quartz-type germania; rSCAN; mean electron mass: 0.41 electron masses
ordered AlAs0.5P0.5 (P-4m2, no. 115), neutral As vacancy, calculated in a cell of 32 atoms; DFT-PBE; net spin moment of the cell: 0.926 μB; largest spin moment on one atom: 0.040 μB
BaNi2P2 (I4/mmm), (101) surface, 7.5 Å film; DFT-PBE; work function: 4.03 eV
tetragonal thallium indium diselenide (I4/mcm, no. 140); HSE06@PBE; theoretical smallest direct gap: 0.912 eV [experiment: smallest direct gap 1.36 eV (TlSe type, single crystal, forbidden direct transition fit, optical absorption)]
ordered Cd0.5Mg0.25Zn0.25Se0.375Te0.625 (Pm, no. 6); DFT-PBEsol; hole mass (harmonic mean over directions): 0.225 m_e; energy of mixing from Cd4Zn4Se3Te5 and Cd4Mg4Se3Te5 in the Pm structure: 14.97 meV/atom
ordered TiGe0.5Si1.5 (C2, no. 5); DFT-PBE; shortest distance between two atoms: 2.557 Å
NiWO4 (nickel tungstate) (P2/c, no. 13); DFT-r2SCAN; net moment: 0.33 μB per atom
IrRh2Al3 (C2/m, no. 12), (001)-oriented surface, film 19.0 angstroms in thickness; DFT-PBE; work function: 4.72 eV